Calculated properties

zirconium boride in P6/mmm, Cl interstitial migration, slowest diffusion direction, parallel to the (001) plane by RPBE + harmonic transition-state theory on rescaled r2SCAN geometries and vibrations (remark: not checked against measurements; most of the impurity would be trapped at vacancies, so a measured diffusivity would be lower) => log10 of the diffusivity in m²/s (100 °C) -21.2, log10 of the diffusivity in m²/s (400 °C) -14.9, log10 of the diffusivity in m²/s (800 °C) -11.9, activation energy of diffusion (Arrhenius slope at 400 °C) 1.05 eV, log10 of the diffusion prefactor D0 in m²/s (400 °C) -7.0